Pm-3m SrTiO3(110) on I-42d CuGaS2(101)
functional: r²SCAN+rVV10 with HSE06 band edges
band offset VBM(SrTiO3) − VBM(CuGaS2): -1.96 eV
band offset CBM(SrTiO3) − CBM(CuGaS2): -0.808 eV

AlSb (110) [F-43m] covered by Pt (111) [Fm-3m], coincidence cell 2
functional: r²SCAN+rVV10 with HSE06 band edges
remark: this method failed a lab check: a barrier's change between two metals on one substrate
n-SBH: 0.737 eV
p-SBH: 0.817 eV
lab value: Pt on AlSb: Schottky barrier for holes 0.58 eV (p-type)

MoSe2 monolayer on a graphite electrode
functional: r²SCAN+rVV10 with HSE06 band edges
remark: this method failed a lab check: a barrier's change between two contacts, against spectra
n-SBH: 0.693 eV
p-SBH: 1.11 eV

L12 ErAl3
functional: DFT-r2SCAN
remark: 4f levels left out
calculated bandgap: 0.00 eV

ZnWO4 (010) [P2/c] on a ZnO2H2 (101) [P2_12_12_1] substrate, coincidence cell 2
functional: r²SCAN+rVV10 with HSE06 band edges
band offset VBM(ZnWO4) − VBM(ZnO2H2): -0.296 eV
band offset CBM(ZnWO4) − CBM(ZnO2H2): -0.871 eV

TiN (100) [Fm-3m]/SrS (100) [Fm-3m] stack
functional: r²SCAN+rVV10
shortest interatomic distance across the interface: 2.90 Å
interface dipole Δ: 0.872 eV

Fm-3m LiCl(100) on Fm-3m MnS(100)
functional: r²SCAN+rVV10 with HSE06 band edges
band offset VBM(LiCl) − VBM(MnS): -3.15 eV
band offset CBM(LiCl) − CBM(MnS): 1.92 eV

Ti2InN (0001) [P6_3/mmc]/K2O (111) [Fm-3m] stack
functional: r²SCAN+rVV10
shortest interatomic distance across the interface: 3.40 Å
interface dipole Δ: 2.69 eV

vertical PtSe2/PtS2 heterostructure of monolayers
functional: r²SCAN+rVV10 with HSE06 band edges
band offset CBM(PtSe2) − CBM(PtS2): 0.110 eV

BiIn4Sb3O16 [#2], carriers: electrons
functional: DFT-HSE06
smallest principal electron effective mass (HSE06): 0.22 m_0
HSE06 conduction-band effective mass in the heavy-mass direction: 0.30 m_0
assured electron density-of-states effective mass (HSE06): 0.26 m_0
electron complexity factor (HSE06): 1
assured n-type complexity factor calculated with the HSE06 hybrid functional: 1
HSE06 minimum direct CB1–CB2 splitting near the CBM: 2.82 eV

Fe (110)/HfN (110) (rock salt type) interface
functional: r²SCAN+rVV10
work of interfacial separation per unit area: 3.85 J/m^2
work of adhesion (capped at twice the metal surface energy): 3.85 J/m^2
angle of contact: 69.1 °
film–substrate separation: 2.14 Å

Fm-3m RbF(100) on C2/m Al2O3(100)
functional: r²SCAN+rVV10 with HSE06 band edges
band offset VBM(RbF) − VBM(Al2O3): -2.26 eV
band offset CBM(RbF) − CBM(Al2O3): -1.16 eV